Calculated properties

HSE06 gives the (100) facet of tetragonal TaHfSi [P4/nmm, tetragonal] (11.3 Å thick film) a density of electronic states g(E) within roughly 0.2 eV on either side of the Fermi level of 0.490 states/eV per atom.